First-principles data

| Compound | Symmetry | Theory | Result |
|---|---|---|---|
| trigonal AgMnScBr6 | P-31c | r²SCAN+U+rVV10 | principal EFG component Vzz at the Sc site 0.04 ×10²¹ V/m²; EFG asymmetry (Sc) 0.02; modulus of the scandium nuclear quadrupole coupling e²Qq/h 0.215 MHz; highest Sc NQR frequency 0.046 MHz; principal EFG component Vzz at the Br site -17.0 ×10²¹ V/m²; EFG asymmetry (Br) 0.45 |
| hexagonal CaAgTl | P-6m2 | DFT (r2SCAN) | principal EFG component Vzz at the Tl site 41.2 ×10²¹ V/m²; EFG asymmetry (Tl) 0.00 |
| orthorhombic LaZn2Ga | Amm2 | DFT (r2SCAN) | principal EFG component Vzz at the Ga site -2.68 ×10²¹ V/m²; EFG asymmetry (Ga) 0.28; modulus of the gallium nuclear quadrupole coupling e²Qq/h 11.1 MHz; highest Ga NQR frequency 5.61 MHz |
| trigonal Ag4ZnAl7 | P-3m1 | DFT (r2SCAN) | principal EFG component Vzz at the Zn site -4.87 ×10²¹ V/m²; EFG asymmetry (Zn) 0.00; modulus of the zinc nuclear quadrupole coupling e²Qq/h 14.4 MHz; highest Zn NQR frequency 4.31 MHz |
| hexagonal Ti4GeC2S | P-6m2 | DFT (r2SCAN) | principal EFG component Vzz at the S site 2.53 ×10²¹ V/m²; EFG asymmetry (S) 0.00; modulus of the sulfur nuclear quadrupole coupling e²Qq/h 4.24 MHz; highest S NQR frequency 2.12 MHz |
| orthorhombic La3Ru2Sn2 | Immm | DFT (r2SCAN) | principal EFG component Vzz at the Ru site 15.0 ×10²¹ V/m²; EFG asymmetry (Ru) 0.41; modulus of the ruthenium nuclear quadrupole coupling e²Qq/h 167 MHz; highest Ru NQR frequency 48.7 MHz; principal EFG component Vzz at the Sn site -5.79 ×10²¹ V/m²; EFG asymmetry (Sn) 0.64 |
| hexagonal LaIn2 | P6/mmm | DFT (r2SCAN) | principal EFG component Vzz at the La site -2.34 ×10²¹ V/m²; EFG asymmetry (La) 0.00; modulus of the lanthanum nuclear quadrupole coupling e²Qq/h 11.7 MHz; highest La NQR frequency 2.50 MHz; principal EFG component Vzz at the In site 3.79 ×10²¹ V/m²; EFG asymmetry (In) 0.00 |
| TlPuBr6 | R-3 | r²SCAN+rVV10 | principal EFG component Vzz at the Tl site -4.86 ×10²¹ V/m²; EFG asymmetry (Tl) 0.01; principal EFG component Vzz at the Br site 17.4 ×10²¹ V/m²; EFG asymmetry (Br) 0.36; modulus of the bromine nuclear quadrupole coupling e²Qq/h 130 MHz; highest Br NQR frequency 66.5 MHz |